When substitutional Ir on the Rh site (Ir_Rh) (next to 1 P) in tetragonal AsNi₂PRh₂ (P4mm, no. 99) (on 1 of 8 sublattice sites) is calculated with PBEsol, the substitution energy E_sub is 0.9 eV.

We ran r2SCAN+rVV10 on substitutional Li on the Be site (Li_Be) in rhombohedral Be₂F₈K₂Sr (R3̄m, no. 166) (on 1 of 8 sublattice sites) and found that its substitution energy E_sub is 6.0 eV.

We ran WC on trigonal Pt₃SeTe₅ (P31m, no. 157) and found that its average DOS within approximately ±0.4 eV of the Fermi level is 0.372 states/eV per atom.

When neutral Ru on the Ti site (Ru_Ti) in tetragonal B₂RuTi₂ (P4/mbm, no. 127) (pure-element reservoirs, 30-atom supercell) is calculated with PBEsol, the ΔEf is 2.3 eV.

We ran PET-OMat-S (machine-learned potential) on orthorhombic CaGa₆Ni₂Pd₂ (Amm2, no. 38) and found that its mean atomic volume is 16 Å^3/atom.

We ran HSE06 on the (010) face of orthorhombic ordered ZnS₀.₆Se₀.₄ (Imm2, no. 44) (9.7 Å thick film) and found that its valence band maximum below the vacuum level is 6.3 eV.

When substitutional Sc on the Pt site (Sc_Pt) in 1T-platinum diselenide (on 1 of 9 sublattice sites) is calculated with rev-vdW-DF2 (remark: doubtful: it includes the strain energy of another functional's geometry), the substitution energy E_sub is -2.5 eV.

When the (100) face of orthorhombic N₄Nb₂VZr (Imm2, no. 44) (7.4 Å thick film) is calculated with r2SCAN, the average DOS within approximately ±0.2 eV of the Fermi level is 0.545 states/eV per atom.

We ran HSE06 on a neutral N vacancy (site 6 of 6) in ScGa2Al3N6 (P3m1) (36-atom cell, from the pure elements) (remark: doubtful: it includes the strain energy of another functional's geometry) and found that its ΔEf is 4.8 eV.

When tetragonal titanium monotelluride (TiTe) (P4/nmm, no. 129) is calculated with r2SCAN+D3(BJ)-ATM, the average DOS within approximately ±0.4 eV of the Fermi level is 0.723 states/eV per atom.

When the (100) face of tetragonal MgPd₂Pt₅ (I4/mmm, no. 139) (5.8 Å thick film) is calculated with HSE06, the calculated energy band gap is 0.0 eV.

We ran OFR2 on substitutional Hf on the Ti site (Hf_Ti) (site 1 of 3) in trigonal C₄Ta₄Ti₃V (P3m1, no. 156) (on 1 of 12 sublattice sites) (remark: doubtful: it includes the strain energy of another functional's geometry) and found that its substitution energy E_sub is 0.1 eV.

When monoclinic thiodithiazyl dichloride (N₂S₃Cl₂) (P2₁, no. 4) is calculated with HSE03, the average electron effective mass is 1.45 m₀.

We ran HSE06 on substitutional Au on the Si site (Au_Si) in orthorhombic magnesium silicon nitride (Pna2₁, no. 33) (6.25% Au doping) and found that its calculated largest Eg near the Fermi energy is 2.686 eV, its calculated E_LUMO − E_HOMO is 1.650 eV, its cell spin magnetic moment is 3 Bohr magnetons and its largest on-site spin moment is 0.760 Bohr magnetons. In the lab, undoped MgSiN2 (Pna21) shows a band gap of 5.6 eV (X-ray emission and absorption).

We ran r2SCAN+rVV10 on Cr3AgO8 (P-1) and found that its largest on-site spin moment is 2.402 Bohr magnetons.

When a neutral Si vacancy defect (v_Si) (next to 2 Ge and 2 Si) in tetragonal GeSi₄Sn (I4̄m2, no. 119) (30-atom supercell) is calculated with r2SCAN, the calculated E_LUMO − E_HOMO is 0.000 eV.

When the (001) face of tetragonal As₂CaCo₄ (P4₂/mnm, no. 136) (9.0 Å thick film) is calculated with HSE06, the work function φ is 4.0 eV.

We ran HSE06 on the (11-20) surface of KCuSe (P63/mmc) (6.2 Å film) and found that its valence band maximum below the vacuum level is 4.9 eV.

When Nb substituting for Ti (site 2 of 2) in Ti2MoAl5 (P4/mmm) (1 in 8) is calculated with GAM, the substitution energy E_sub is 0.3 eV.

We ran r2SCAN+D3(BJ) on monoclinic S₄SeSn₄Te₃ (Pm, no. 6) and found that its formation enthalpy is -0.4 eV atom⁻¹.

We ran r2SCAN+rVV10 on substitutional Cr on the Ti site (Cr_Ti) in CsCl-type CoTi (on 1 of 16 sublattice sites) and found that its average DOS within approximately ±0.4 eV of the Fermi level is 0.573 states/eV per atom, its spin polarization near EF is 63.98 %, its cell spin magnetic moment is 16.56 Bohr magnetons and its largest on-site spin moment is 2.904 Bohr magnetons.

When a neutral Rb vacancy defect (v_Rb) (12-fold site) in cubic CoH₆Rb₃ (Fm3̄m, no. 225) (pure-element reservoirs, 40-atom supercell) is calculated with HSE06 (remark: doubtful: it includes the strain energy of another functional's geometry), the ΔEf is 2.2 eV.

When orthorhombic N₃Ta₄ (Fmmm, no. 69) is calculated with HSEsol, the mean atomic volume is 11 Å^3/atom.

When orthorhombic BaO₄SrV (Cmcm, no. 63) is calculated with PET-OMat-S (machine-learned potential), the bulk modulus is 97 GPa.

We ran r2SCAN on the (001) face of cubic manganese hexafluorotitanate (MnTiF₆) (Fm3̄m, no. 225) (11.9 Å thick film) and found that its EA is 5.0 eV.

When a neutral Li vacancy defect (v_Li) in orthorhombic AsF₆H₂LiO (Imma, no. 74) (44-atom supercell) is calculated with r2SCAN+rVV10 (remark: doubtful: differences from other cells or methods may come from unequal k-meshes, smearings or other settings), the largest on-site spin moment is 0.196 Bohr magnetons.

We ran BLYP on the (110) face of tetragonal disilicon carbide (Si₂C) (I4₁/amd, no. 141) (4.6 Å thick film) (remark: doubtful: it includes the strain energy of another functional's geometry) and found that its surface energy is 1.7 J m-2.

We ran PBEsol on tetragonal GeK₂MgS₄ (I4̄2m, no. 121) and found that its mean atomic volume is 23 Å^3/atom.

When Co substituting for Fe (8-fold site) in Fe5Al6 (C2/m) (1 in 15) is calculated with PBEsol, the average DOS within approximately ±0.4 eV of the Fermi level is 0.864 states/eV per atom, the spin polarization near EF is -44.09 %, the cell spin magnetic moment is 11.39 Bohr magnetons and the largest on-site spin moment is 1.752 Bohr magnetons.

We ran r2SCAN on the (001) face of cubic cadmium oxide (CdO) (Fm3̄m, no. 225) (16.5 Å thick film) and found that its valence band maximum below the vacuum level is 5.0 eV.

We ran LDA on substitutional Sb on the Co site (Sb_Co) in L12 Co₃V (on 1 of 24 sublattice sites) (remark: doubtful: it includes the strain energy of another functional's geometry) and found that its substitution energy E_sub is 1.1 eV.

We ran SCAN+rVV10 on monoclinic AlGaK₂Se₄ (C2, no. 5) and found that its formation enthalpy is -1.2 eV atom⁻¹.